Calculated properties

compound  case  method  remark  quadrupole coupling eQVzz/h of ⁷⁵As [MHz]
zincblende gallium monoarsenide  substitutional tellurium impurity at the arsenic site adjacent to a missing gallium atom, charge -1, spin 1/2, about Cs symmetry, nucleus: As with 4 Ga at 2.45 to 2.47 Å, 4.05 Å from the atom with the most spin  DD-PBE0 on HSE06 geometries  sensitive to the k-mesh; rough, as it's sensitive to the k-mesh  7.97